[r²SCAN] WTaTiC₃ (Cmcm, #63): net moment = 0.00 μB per atom
[PBE0] Zr₄HgSr₂₃O₃₂ (Cmmm, #65): net moment = 0.00 μB per atom